Relaxed structures from a DFT study of Sb on Co's site at the basal ⟨a⟩ edge dislocation in Co (P63/mmc)

They can include metastable forms and reference structures, such as a clean host or a free molecule. Learned potentials proposed many of the starting structures, and made any amorphous part.

The defect in the dipole's cell (Co743Sb, net moment 1231.3 μB), relaxed in RPBE with the first 506 atoms held:
744
Lattice="39.1538 0 0 0.0682 24.4975 2.1788 0 0 8.7151" pbc="T T T"
Co 9.427 5.296 0.511
Co 12.111 5.293 0.528
Co 4.012 5.225 0.642
Co 6.728 5.303 0.561
Co 14.832 5.261 0.603
Co 38.115 0.956 0.746
Co 1.569 1.085 0.725
Co 17.309 1.12 0.718
Co 4.181 1.202 0.7
Co 14.694 1.227 0.691
Co 6.795 1.272 0.68
Co 9.428 1.291 0.673
Co 12.07 1.279 0.676
Co 25.227 4.828 0.71
Co 27.77 4.785 0.712
Co 30.311 4.782 0.713
Co 32.853 4.818 0.712
Co 22.678 4.904 0.705
Co 35.397 4.888 0.71
Co 20.113 5.01 0.694
Co 37.952 4.985 0.704
Co 1.378 5.101 0.686
Co 17.511 5.135 0.667
Co 35.516 0.841 0.763
Co 5.88 9.446 0.857
Co 10.704 9.447 0.927
Co 8.297 9.457 0.914
Co 13.114 9.45 0.887
Co 8.098 3.301 1.234
Co 10.758 3.294 1.22
Co 2.815 3.167 1.345
Co 16.056 3.208 1.316
Co 5.452 3.277 1.287
Co 13.414 3.287 1.257
Co 34.178 2.823 1.438
Co 36.756 2.914 1.421
Co 0.197 3.033 1.391
Co 18.688 3.068 1.37
Co 26.546 6.84 1.409
Co 29.05 6.818 1.407
Co 31.555 6.834 1.409
Co 24.046 6.899 1.417
Co 34.058 6.886 1.416
Co 21.556 6.989 1.432
Co 36.555 6.968 1.428
Co 39.034 7.077 1.449
Co 33.972 10.98 1.388
Co 36.426 11.074 1.426
Co 36.335 15.195 1.408
Co 19.091 7.109 1.463
Co 2.326 7.209 1.496
Co 16.668 7.256 1.538
Co 19.27 11.233 1.478
Co 38.873 11.199 1.466
Co 2.159 11.333 1.507
Co 16.831 11.371 1.524
Co 38.774 15.333 1.453
Co 2.073 15.455 1.482
Co 4.541 15.55 1.504
Co 16.923 15.485 1.489
Co 7.018 15.61 1.521
Co 9.498 15.634 1.53
Co 11.977 15.621 1.527
Co 14.454 15.571 1.511
Co 4.726 7.351 1.606
Co 4.603 11.448 1.552
Co 7.053 11.51 1.598
Co 9.497 11.519 1.625
Co 11.937 11.513 1.614
Co 14.385 11.471 1.573
Co 7.105 7.394 1.748
Co 14.284 7.38 1.679
Co 9.499 7.357 1.81
Co 11.901 7.366 1.789
Co 8.084 5.301 2.708
Co 10.768 5.293 2.689
Co 13.466 5.29 2.739
Co 2.685 5.163 2.847
Co 16.184 5.202 2.819
Co 5.364 5.279 2.782
Co 24.104 8.946 2.848
Co 26.58 8.887 2.831
Co 29.059 8.865 2.824
Co 31.539 8.88 2.83
Co 34.017 8.931 2.846
Co 36.408 13.135 2.837
Co 36.248 17.255 2.838
Co 36.815 0.895 2.934
Co 0.264 1.021 2.915
Co 2.875 1.147 2.892
Co 5.487 1.244 2.867
Co 16.001 1.18 2.883
Co 8.109 1.286 2.854
Co 10.75 1.288 2.852
Co 13.384 1.26 2.861
Co 26.499 4.802 2.89
Co 29.041 4.779 2.891
Co 31.582 4.795 2.891
Co 34.124 4.849 2.89
Co 23.953 4.862 2.887
Co 36.673 4.933 2.886
Co 0.084 5.042 2.875
Co 21.398 4.954 2.88
Co 18.818 5.07 2.862
Co 21.639 9.041 2.872
Co 36.488 9.019 2.867
Co 38.945 9.135 2.894
Co 19.189 9.169 2.905
Co 2.234 9.27 2.934
Co 38.848 13.268 2.879
Co 2.138 13.397 2.919
Co 16.854 13.429 2.932
Co 38.682 17.392 2.898
Co 2 17.507 2.923
Co 4.494 17.596 2.936
Co 14.507 17.618 2.94
Co 6.996 17.656 2.944
Co 9.501 17.681 2.947
Co 12.005 17.668 2.946
Co 1.774 21.559 2.94
Co 4.356 21.657 2.92
Co 6.929 21.723 2.91
Co 12.077 21.736 2.91
Co 14.652 21.68 2.919
Co 9.502 21.751 2.907
Co 16.754 9.315 2.956
Co 4.665 9.403 2.997
Co 14.325 9.43 3.032
Co 4.591 13.5 2.958
Co 14.402 13.522 2.971
Co 7.047 13.562 2.987
Co 9.499 13.581 2.998
Co 11.949 13.57 2.994
Co 38.328 21.434 2.974
Co 9.501 9.449 3.107
Co 7.091 9.462 3.068
Co 11.908 9.45 3.091
Co 6.774 3.299 3.437
Co 9.428 3.297 3.399
Co 12.088 3.293 3.412
Co 1.503 3.099 3.549
Co 17.375 3.14 3.523
Co 4.133 3.23 3.496
Co 14.736 3.26 3.465
Co 32.892 2.789 3.622
Co 35.466 2.864 3.609
Co 19.995 3.001 3.57
Co 38.051 2.971 3.586
Co 27.798 6.824 3.586
Co 30.302 6.821 3.586
Co 22.799 6.94 3.602
Co 25.295 6.865 3.591
Co 32.807 6.855 3.591
Co 35.308 6.923 3.6
Co 20.319 7.046 3.622
Co 37.798 7.02 3.615
Co 1.109 7.141 3.646
Co 32.744 10.949 3.552
Co 35.2 11.022 3.585
Co 37.65 11.134 3.625
Co 37.553 15.265 3.612
Co 0.845 15.397 3.647
Co 3.142 19.59 3.646
Co 15.861 19.616 3.647
Co 5.689 19.667 3.643
Co 8.231 19.712 3.642
Co 10.772 19.718 3.642
Co 13.314 19.685 3.644
Co 36.955 23.383 3.635
Co 0.411 23.512 3.613
Co 3.012 23.633 3.595
Co 5.606 23.722 3.579
Co 13.402 23.739 3.573
Co 15.998 23.662 3.589
Co 8.2 23.768 3.565
Co 10.802 23.773 3.561
Co 17.873 7.18 3.671
Co 3.531 7.281 3.721
Co 0.939 11.266 3.665
Co 18.051 11.304 3.68
Co 3.38 11.396 3.708
Co 15.61 11.429 3.727
Co 3.305 15.506 3.672
Co 15.69 15.533 3.68
Co 5.779 15.585 3.692
Co 8.258 15.627 3.706
Co 10.738 15.632 3.709
Co 13.216 15.601 3.699
Co 37.147 19.369 3.677
Co 0.583 19.487 3.654
Co 15.473 7.331 3.782
Co 5.828 11.487 3.755
Co 8.277 11.519 3.794
Co 10.717 11.517 3.803
Co 13.16 11.499 3.775
Co 5.916 7.396 3.861
Co 13.095 7.382 3.925
Co 8.299 7.373 3.97
Co 10.701 7.354 3.988
Co 6.728 5.302 4.919
Co 9.427 5.296 4.868
Co 12.111 5.294 4.886
Co 14.694 1.227 5.049
Co 6.795 1.272 5.037
Co 9.428 1.291 5.031
Co 12.07 1.279 5.034
Co 1.378 5.101 5.043
Co 17.511 5.135 5.024
Co 4.011 5.226 4.999
Co 14.831 5.261 4.96
Co 25.342 8.911 5.017
Co 27.82 8.871 5.004
Co 30.299 8.868 5.004
Co 32.779 8.901 5.016
Co 22.87 8.989 5.038
Co 35.254 8.971 5.035
Co 35.186 13.076 4.993
Co 37.628 13.2 5.037
Co 35.516 0.841 5.121
Co 38.115 0.956 5.104
Co 1.569 1.085 5.083
Co 17.309 1.12 5.075
Co 4.181 1.202 5.058
Co 25.227 4.828 5.067
Co 27.77 4.785 5.07
Co 30.311 4.782 5.07
Co 32.853 4.818 5.07
Co 22.678 4.904 5.063
Co 35.397 4.888 5.068
Co 20.113 5.01 5.052
Co 37.952 4.985 5.061
Co 20.412 9.102 5.065
Co 37.719 9.074 5.058
Co 1.014 9.201 5.09
Co 17.97 9.241 5.106
Co 3.45 9.34 5.14
Co 0.915 13.334 5.078
Co 18.077 13.368 5.088
Co 3.363 13.453 5.117
Co 15.628 13.481 5.131
Co 37.459 17.326 5.054
Co 0.76 17.452 5.092
Co 3.245 17.555 5.109
Co 5.744 17.63 5.119
Co 13.257 17.647 5.123
Co 15.755 17.58 5.113
Co 8.248 17.673 5.125
Co 10.753 17.679 5.126
Co 0.477 21.499 5.134
Co 3.067 21.612 5.108
Co 15.941 21.639 5.106
Co 5.642 21.695 5.093
Co 8.215 21.742 5.087
Co 10.789 21.749 5.087
Co 13.364 21.713 5.092
Co 5.88 9.446 5.214
Co 15.539 9.382 5.171
Co 13.114 9.45 5.245
Co 5.819 13.536 5.153
Co 8.274 13.576 5.174
Co 10.724 13.579 5.176
Co 13.175 13.552 5.164
Co 37.018 21.367 5.176
Co 10.704 9.447 5.285
Co 8.297 9.457 5.272
Co 5.452 3.278 5.645
Co 8.099 3.301 5.591
Co 10.759 3.294 5.577
Co 13.414 3.287 5.615
Co 0.197 3.033 5.748
Co 18.688 3.068 5.727
Co 2.815 3.167 5.703
Co 16.056 3.208 5.674
Co 33.972 10.98 5.746
Co 6.902 23.75 5.75
Co 9.5 23.775 5.739
Co 12.103 23.761 5.744
Co 34.178 2.823 5.795
Co 36.756 2.914 5.778
Co 26.546 6.84 5.767
Co 29.05 6.818 5.765
Co 31.555 6.834 5.767
Co 24.046 6.899 5.774
Co 34.058 6.886 5.774
Co 21.556 6.989 5.789
Co 36.555 6.968 5.786
Co 19.091 7.109 5.82
Co 39.034 7.077 5.806
Co 36.426 11.074 5.784
Co 19.27 11.233 5.835
Co 38.873 11.199 5.823
Co 36.335 15.195 5.766
Co 38.774 15.333 5.81
Co 2.073 15.455 5.839
Co 16.923 15.485 5.847
Co 38.447 19.429 5.842
Co 1.865 19.542 5.828
Co 4.416 19.633 5.823
Co 6.96 19.694 5.821
Co 9.501 19.72 5.82
Co 12.043 19.706 5.822
Co 14.587 19.655 5.824
Co 35.649 23.324 5.827
Co 38.261 23.447 5.803
Co 1.712 23.575 5.783
Co 17.298 23.608 5.777
Co 4.309 23.683 5.766
Co 14.7 23.706 5.76
Co 2.326 7.209 5.854
Co 16.668 7.256 5.895
Co 2.159 11.333 5.865
Co 4.603 11.448 5.91
Co 16.831 11.371 5.882
Co 14.385 11.471 5.93
Co 4.541 15.55 5.861
Co 7.018 15.61 5.879
Co 9.498 15.634 5.888
Co 11.977 15.621 5.884
Co 14.454 15.571 5.869
Co 4.726 7.352 5.964
Co 14.284 7.38 6.036
Co 7.053 11.51 5.956
Co 9.497 11.519 5.982
Co 11.937 11.513 5.972
Co 7.105 7.393 6.106
Co 11.901 7.366 6.147
Co 9.498 7.357 6.167
Co 10.768 5.293 7.047
Co 5.364 5.28 7.14
Co 8.084 5.301 7.065
Co 13.467 5.29 7.097
Co 2.875 1.147 7.249
Co 5.487 1.244 7.225
Co 16.001 1.18 7.24
Co 8.109 1.286 7.211
Co 10.75 1.288 7.21
Co 13.385 1.26 7.218
Co 26.499 4.802 7.247
Co 29.041 4.779 7.249
Co 31.582 4.795 7.249
Co 34.124 4.849 7.248
Co 23.953 4.862 7.244
Co 36.673 4.933 7.244
Co 0.084 5.042 7.233
Co 21.398 4.954 7.237
Co 18.818 5.07 7.22
Co 2.685 5.163 7.205
Co 16.184 5.202 7.176
Co 24.104 8.946 7.205
Co 26.58 8.887 7.188
Co 29.059 8.865 7.181
Co 31.539 8.88 7.188
Co 34.017 8.931 7.204
Co 21.639 9.041 7.229
Co 36.488 9.019 7.225
Co 36.408 13.135 7.194
Co 38.848 13.268 7.237
Co 36.248 17.255 7.195
Co 36.815 0.895 7.292
Co 0.264 1.021 7.273
Co 38.945 9.135 7.252
Co 19.189 9.169 7.262
Co 2.234 9.27 7.291
Co 16.754 9.314 7.314
Co 2.138 13.397 7.276
Co 16.854 13.429 7.289
Co 4.591 13.5 7.315
Co 14.402 13.522 7.328
Co 7.047 13.562 7.345
Co 38.682 17.392 7.256
Co 2 17.507 7.28
Co 4.494 17.596 7.293
Co 14.507 17.618 7.297
Co 6.996 17.656 7.302
Co 9.501 17.681 7.305
Co 12.005 17.668 7.304
Co 38.328 21.434 7.332
Co 1.774 21.558 7.298
Co 4.356 21.658 7.278
Co 6.929 21.723 7.268
Co 12.077 21.736 7.267
Co 14.652 21.68 7.276
Co 9.502 21.751 7.265
Co 4.665 9.403 7.354
Co 14.325 9.43 7.389
Co 7.091 9.461 7.426
Co 11.908 9.45 7.449
Co 9.499 13.581 7.356
Co 11.949 13.57 7.351
Co 9.501 9.449 7.464
Co 6.773 3.299 7.794
Co 9.428 3.296 7.756
Co 12.088 3.293 7.769
Co 14.736 3.26 7.823
Co 19.995 3.001 7.927
Co 38.051 2.971 7.944
Co 1.503 3.099 7.906
Co 17.375 3.14 7.881
Co 4.133 3.23 7.853
Co 27.798 6.824 7.944
Co 30.302 6.821 7.944
Co 25.295 6.865 7.948
Co 32.807 6.855 7.948
Co 32.744 10.949 7.909
Co 35.2 11.022 7.943
Co 5.605 23.722 7.937
Co 13.402 23.739 7.93
Co 15.998 23.662 7.947
Co 8.2 23.768 7.922
Co 10.802 23.773 7.919
Co 32.892 2.789 7.979
Co 35.466 2.864 7.967
Co 22.799 6.94 7.959
Co 35.308 6.923 7.958
Co 20.319 7.046 7.98
Co 37.798 7.02 7.973
Co 1.109 7.141 8.003
Co 17.873 7.18 8.028
Co 37.65 11.134 7.982
Co 0.939 11.266 8.022
Co 18.051 11.304 8.037
Co 37.553 15.265 7.969
Co 0.845 15.397 8.005
Co 3.305 15.506 8.03
Co 15.69 15.532 8.037
Co 5.779 15.585 8.049
Co 37.147 19.368 8.035
Co 0.583 19.487 8.012
Co 3.142 19.59 8.003
Co 15.861 19.616 8.005
Co 5.689 19.667 8
Co 8.231 19.712 7.999
Co 10.772 19.718 8
Co 13.314 19.685 8.001
Co 36.955 23.383 7.993
Co 0.411 23.512 7.971
Co 3.012 23.633 7.953
Co 3.531 7.281 8.078
Co 15.473 7.33 8.139
Co 3.38 11.396 8.066
Co 15.61 11.429 8.085
Co 5.828 11.487 8.112
Co 13.16 11.5 8.132
Co 8.258 15.627 8.063
Co 10.738 15.632 8.067
Co 13.216 15.601 8.056
Co 5.916 7.397 8.218
Co 8.276 11.519 8.152
Co 10.717 11.517 8.16
Co 8.298 7.372 8.327
Co 10.701 7.354 8.346
Co 13.095 7.382 8.282
Co 35.186 13.076 9.35
Co 25.342 8.911 9.374
Co 27.82 8.871 9.362
Co 30.299 8.868 9.361
Co 32.779 8.901 9.373
Co 22.87 8.989 9.395
Co 35.254 8.971 9.392
Co 20.412 9.102 9.423
Co 37.719 9.074 9.416
Co 1.014 9.201 9.448
Co 37.628 13.2 9.395
Co 0.915 13.334 9.435
Co 18.077 13.368 9.446
Co 37.459 17.326 9.411
Co 0.76 17.452 9.449
Co 5.642 21.695 9.45
Co 8.215 21.742 9.444
Co 10.789 21.749 9.444
Co 13.364 21.713 9.449
Co 17.97 9.241 9.464
Co 3.45 9.34 9.498
Co 15.539 9.382 9.529
Co 3.363 13.453 9.475
Co 5.819 13.536 9.511
Co 15.628 13.481 9.489
Co 8.274 13.576 9.531
Co 10.724 13.579 9.534
Co 13.175 13.551 9.521
Co 3.245 17.555 9.466
Co 5.744 17.63 9.477
Co 13.257 17.647 9.48
Co 15.755 17.58 9.471
Co 8.248 17.673 9.482
Co 10.753 17.679 9.484
Co 37.018 21.367 9.533
Co 0.477 21.499 9.492
Co 3.066 21.612 9.465
Co 15.941 21.639 9.463
Co 1.712 23.575 10.14
Co 17.298 23.608 10.134
Co 4.309 23.683 10.124
Co 6.902 23.75 10.108
Co 14.7 23.706 10.117
Co 9.5 23.776 10.097
Co 12.103 23.761 10.102
Co 38.447 19.429 10.2
Co 1.865 19.542 10.185
Co 4.416 19.632 10.18
Co 6.96 19.694 10.178
Co 9.501 19.72 10.178
Co 12.043 19.706 10.179
Co 14.587 19.655 10.181
Co 35.649 23.324 10.184
Co 38.261 23.447 10.16
Co 19.919 0.993 0.738
Co 27.727 0.731 0.789
Co 30.335 0.737 0.789
Co 25.123 0.777 0.774
Co 32.928 0.767 0.777
Co 22.522 0.875 0.755
Co 24.247 15.086 1.348
Co 33.907 15.071 1.345
Co 29.032 2.749 1.446
Co 23.88 2.839 1.43
Co 26.456 2.772 1.442
Co 31.607 2.769 1.446
Co 21.293 2.943 1.408
Co 26.615 10.928 1.364
Co 29.067 10.911 1.358
Co 31.518 10.927 1.365
Co 24.16 10.99 1.394
Co 21.71 11.099 1.436
Co 21.816 15.225 1.418
Co 19.377 15.365 1.46
Co 26.695 16.991 2.577
Co 29.087 17.148 2.561
Co 31.48 17.106 2.597
Co 29.077 12.965 2.732
Co 24.305 17.118 2.731
Co 33.857 17.122 2.72
Co 24.173 13.036 2.796
Co 26.631 12.968 2.754
Co 31.515 12.98 2.751
Co 33.964 13.029 2.792
Co 21.734 13.162 2.843
Co 21.909 17.286 2.849
Co 23.827 0.823 2.947
Co 34.222 0.798 2.949
Co 21.225 0.927 2.927
Co 18.614 1.058 2.908
Co 19.297 13.301 2.887
Co 19.473 17.423 2.901
Co 16.999 17.533 2.926
Co 17.227 21.59 2.933
Co 26.424 0.746 2.963
Co 29.028 0.733 2.974
Co 31.629 0.744 2.965
Co 22.42 21.347 2.995
Co 25.014 21.307 3.026
Co 35.708 21.302 3.019
Co 19.815 21.472 2.958
Co 30.448 21.215 3.106
Co 33.076 21.21 3.073
Co 27.83 21.282 3.092
Co 27.877 15.014 3.442
Co 30.28 15.039 3.442
Co 27.842 10.916 3.539
Co 30.292 10.915 3.539
Co 25.458 15.014 3.487
Co 32.694 15.039 3.49
Co 25.17 2.801 3.616
Co 27.743 2.756 3.624
Co 30.32 2.755 3.625
Co 22.589 2.888 3.599
Co 22.933 11.039 3.593
Co 25.387 10.955 3.556
Co 20.489 11.165 3.635
Co 35.121 15.127 3.558
Co 23.031 15.15 3.567
Co 20.599 15.297 3.62
Co 21.199 23.423 3.625
Co 18.595 23.549 3.606
Co 18.152 15.427 3.654
Co 34.509 19.246 3.729
Co 23.524 19.262 3.695
Co 20.982 19.402 3.667
Co 18.406 19.518 3.652
Co 26.445 23.224 3.668
Co 29.114 23.225 3.683
Co 31.74 23.23 3.678
Co 23.804 23.311 3.653
Co 34.348 23.278 3.66
Sb 26.375 19.207 3.784
Co 31.79 19.194 3.813
Co 29.236 19.2 3.856
Co 27.915 17.06 4.773
Co 30.299 17.121 4.751
Co 32.677 17.094 4.83
Co 27.853 12.965 4.92
Co 30.293 12.97 4.916
Co 32.739 12.996 4.949
Co 25.474 17.002 4.866
Co 25.403 12.993 4.957
Co 22.954 13.091 4.998
Co 20.517 13.232 5.044
Co 23.108 17.214 4.986
Co 35.05 17.183 4.966
Co 30.331 0.73 5.148
Co 25.128 0.777 5.136
Co 32.927 0.764 5.135
Co 22.525 0.867 5.114
Co 19.92 0.991 5.096
Co 20.694 17.358 5.059
Co 18.238 17.482 5.094
Co 18.521 21.532 5.123
Co 27.723 0.732 5.152
Co 34.392 21.245 5.224
Co 23.759 21.264 5.214
Co 21.124 21.404 5.156
Co 29.101 21.204 5.304
Co 31.753 21.198 5.276
Co 26.43 21.278 5.328
Co 26.671 15.014 5.648
Co 29.081 15.036 5.614
Co 31.488 15.028 5.642
Co 26.615 10.93 5.724
Co 29.068 10.912 5.717
Co 31.518 10.927 5.722
Co 24.24 15.072 5.71
Co 33.908 15.071 5.703
Co 29.032 2.75 5.803
Co 23.88 2.84 5.786
Co 26.456 2.774 5.8
Co 31.606 2.768 5.802
Co 21.294 2.941 5.764
Co 24.158 10.991 5.753
Co 21.709 11.098 5.793
Co 21.814 15.225 5.775
Co 19.377 15.365 5.817
Co 19.69 19.462 5.836
Co 17.131 19.57 5.828
Co 33.043 23.242 5.848
Co 25.124 23.258 5.847
Co 22.513 23.353 5.814
Co 19.899 23.484 5.792
Co 33.154 19.204 5.95
Co 22.282 19.337 5.864
Co 35.839 19.306 5.877
Co 27.781 23.222 5.86
Co 30.42 23.214 5.858
Co 24.93 19.184 6.003
Co 30.466 19.19 6.031
Co 27.857 19.182 6.099
Co 29.1 17.119 6.923
Co 26.689 17.115 6.954
Co 31.489 17.103 6.957
Co 26.629 12.971 7.117
Co 29.073 12.969 7.093
Co 31.514 12.978 7.109
Co 33.964 13.029 7.15
Co 24.298 17.102 7.101
Co 33.861 17.12 7.079
Co 24.178 13.038 7.158
Co 21.735 13.159 7.2
Co 19.298 13.301 7.245
Co 21.909 17.288 7.21
Co 26.425 0.746 7.322
Co 29.03 0.727 7.329
Co 31.632 0.743 7.319
Co 23.823 0.82 7.301
Co 34.223 0.798 7.306
Co 21.221 0.928 7.282
Co 18.613 1.058 7.264
Co 19.472 17.422 7.259
Co 16.999 17.533 7.283
Co 19.817 21.471 7.315
Co 17.227 21.59 7.29
Co 25.085 21.213 7.443
Co 33.077 21.21 7.429
Co 22.436 21.332 7.356
Co 35.708 21.302 7.377
Co 27.759 21.206 7.498
Co 30.429 21.2 7.471
Co 25.461 15.041 7.848
Co 27.876 15.032 7.797
Co 30.283 15.034 7.804
Co 32.696 15.038 7.848
Co 27.842 10.916 7.896
Co 30.292 10.916 7.897
Co 25.387 10.954 7.913
Co 23.026 15.142 7.928
Co 35.122 15.127 7.917
Co 25.169 2.801 7.973
Co 27.744 2.755 7.981
Co 30.32 2.754 7.982
Co 22.589 2.887 7.955
Co 22.933 11.04 7.951
Co 20.488 11.164 7.993
Co 20.597 15.296 7.977
Co 18.152 15.427 8.012
Co 20.98 19.401 8.021
Co 18.408 19.518 8.009
Co 26.446 23.221 8.03
Co 29.098 23.215 8.033
Co 31.734 23.221 8.032
Co 23.819 23.302 8.002
Co 34.347 23.278 8.017
Co 21.203 23.417 7.979
Co 18.596 23.549 7.963
Co 34.506 19.247 8.087
Co 23.613 19.262 8.062
Co 26.386 19.202 8.164
Co 29.106 19.197 8.205
Co 31.801 19.194 8.168
Co 27.882 17.12 9.092
Co 30.284 17.128 9.106
Co 25.503 17.103 9.186
Co 32.67 17.096 9.188
Co 25.4 12.997 9.312
Co 27.856 12.967 9.276
Co 30.293 12.974 9.276
Co 32.738 12.996 9.307
Co 23.115 17.211 9.338
Co 35.048 17.183 9.324
Co 22.954 13.094 9.359
Co 20.517 13.232 9.402
Co 20.697 17.358 9.418
Co 18.239 17.481 9.452
Co 21.115 21.409 9.51
Co 18.519 21.533 9.479
Co 29.123 21.214 9.65
Co 31.764 21.205 9.63
Co 34.393 21.246 9.582
Co 23.73 21.283 9.554
Co 26.42 21.194 9.652
Co 26.67 15.011 9.984
Co 29.078 15.044 9.975
Co 31.486 15.033 9.999
Co 24.874 19.214 10.206
Co 22.266 19.339 10.209
Co 35.838 19.306 10.234
Co 19.688 19.461 10.193
Co 17.131 19.57 10.185
Co 27.776 23.215 10.202
Co 30.422 23.219 10.215
Co 33.044 23.245 10.207
Co 25.124 23.259 10.186
Co 22.506 23.36 10.171
Co 19.897 23.486 10.15
Co 27.855 19.204 10.305
Co 33.154 19.206 10.308
Co 30.469 19.204 10.361
